Computed values

interstitially incorporated Na in amorphous HfSiO₄, charge q = +1, average of all cells; DD-PBE0 on r2SCAN geometries (remark: not checked against measurements; a learned potential made the glass; a lower path may be missing); barrier to migrate 10 Å from its lowest site 1.54 eV
an extra Fe atom in amorphous Al2O3, charge +2, mean over cells; r2SCAN+rVV10 on r2SCAN geometries (remark: not checked against measurements; a learned potential made the glass; the glass settles at the lowest site, which raises the barrier); barrier to migrate 10 Å from its lowest site 2.80 eV
an extra W atom in amorphous LaAlO3, charge 0, mean over cells; HSE06 on r2SCAN geometries (remark: not checked against measurements; a learned potential made the glass); barrier to migrate 10 Å from its lowest site 2.94 eV
single Ti impurity atom in fluorosilicate glass (FSG) (SiOF) with 7% F, charge q = 0, average of all cells; DD-PBE0 on r2SCAN geometries (remark: not checked against measurements; the glass is a bond-switching model; charge or spin leaves the guest in some cells; a lower path may be missing); barrier to migrate 10 Å from its lowest site 2.31 eV
interstitially incorporated Ir in amorphous TiO₂, charge q = +1, average of all cells; PBEsol on r2SCAN geometries (remark: not checked against measurements; a learned potential made the glass); barrier to migrate 10 Å from its lowest site 2.49 eV
an extra Mn atom in hydrogenated amorphous silicon nitride (SiN:H) with 20% H, charge 0, mean over cells; r2SCAN+rVV10 on r2SCAN geometries (remark: not checked against measurements; the glass is a bond-switching model; a lower path may be missing; the guest binds to a flaw of the glass in some cells); barrier to migrate 10 Å from its lowest site 2.59 eV
interstitially incorporated Mo in amorphous GeO₂, charge q = 0, average of all cells; PBEsol on r2SCAN geometries (remark: not checked against measurements; a learned potential made the glass; a saddle is unconfirmed; a lower path may be missing); barrier to migrate 10 Å from its lowest site 3.76 eV
interstitially incorporated Ni in amorphous WO₃, charge q = +2, average of all cells; r2SCAN+rVV10 on r2SCAN geometries (remark: not checked against measurements; a learned potential made the glass); barrier to migrate 10 Å from its lowest site 2.00 eV
a-SiOₓ, x = 1.5, with a single Ti interstitial, charge q = +1, average of all cells; DD-PBE0 on r2SCAN geometries (remark: not checked against measurements; the glass is a bond-switching model; charge or spin leaves the guest in some cells; an electronic state is unsure); barrier to migrate 10 Å from its lowest site 1.32 eV
single Ag impurity atom in fluorosilicate glass (FSG) (SiOF) with 7% F, charge q = +1, average of all cells; r2SCAN+rVV10 on r2SCAN geometries (remark: not checked against measurements; the glass is a bond-switching model); barrier to migrate 10 Å from its lowest site 0.53 eV
single Fe impurity atom in fluorosilicate glass (FSG) (SiOF) with 7% F, charge q = +1, average of all cells; PBEsol on r2SCAN geometries (remark: not checked against measurements; the glass is a bond-switching model); barrier to migrate 10 Å from its lowest site 0.51 eV
added Ag atom in a-SiN:H (H content 20 at.%), charge q = +1, average of all cells; HSE06 on r2SCAN geometries (remark: not checked against measurements; the glass is a bond-switching model; the guest binds to a flaw of the glass in some cells); barrier to migrate 10 Å from its lowest site 1.12 eV